- tetradymite-type Sb2SeTe2, 2D sheet, 3 layers thick: DFT (LDA) ionization energy 4.92 eV
- orthorhombic ZnSb (Pbca), (010) surface, thickness t = 7.7 Å: PBE0@PBE ionization energy 5.12 eV
- monoclinic In2Ga3Al3N8 (Pm), Ge substituting for Al (site 2 of 3), site fraction 1/6: DFT-PBEsol substitution energy 3.51 eV
- monoclinic In2AlGaAs3Sb (Pm): DFT (LDA) energy of formation -0.21 eV/atom
- rhombohedral BaPbSSe (R3m): DFT-PBE lattice constant a 4.493 Å, lattice constant c 21.87 Å
- monoclinic YGaAl2N4 (C2/m), (010) surface, thickness t = 6.1 Å: DFT (r2SCAN) computed band gap 1.43 eV
- orthorhombic W2Mo (Fmmm), (010) surface, thickness t = 6.7 Å: DFT-PBE density of states within about 0.2 eV of the Fermi level 0.960 states/eV per atom
- orthorhombic TaW2MoS8 (Pmm2): r2SCAN+D3(BJ) density of states within about 0.4 eV of the Fermi level 0.199 states/eV per atom
- monoclinic TiMoW2Ge8 (Pm): PET-MAD-S 1.6 (machine-learned potential) energy of formation -0.09 eV/atom
- orthorhombic Ba2HfZrSO5 (Imma): DFT-PBE density 6.512 g/cm³, mean distance to the nearest neighbour 2.303 Å, lattice constant a 8.421 Å, lattice constant b 8.450 Å, lattice constant c 9.409 Å, mean distance from O to its 2 nearest neighbours 2.118 Å
- orthorhombic Ag2Se (Cmcm), (100) surface, thickness t = 6.9 Å: DFT-PBEsol surface energy 0.38 J/m2
- trigonal MoAlSi (P3212), (0001) surface, thickness t = 11.0 Å: DFT-PBEsol mean distance to the nearest neighbour 2.552 Å, distance between the film's outermost nuclei 8.897 Å, shortest distance between two atoms 2.496 Å
- monoclinic AgCu6 (C2/m), (001) surface, thickness t = 17.2 Å: DFT-PBEsol surface energy 2.00 J/m2
- orthorhombic MgGeN2 (Pna21), (010) surface, 10.0 Å film: DFT-PBE electron affinity 3.42 eV
- monoclinic Hf3S4Se2 (C2/m), 2D sheet, 1L: PBE+D3(BJ) electron affinity 5.05 eV
- In2GaAlO6 (R3): DFT-PBE energy of formation -1.94 eV/atom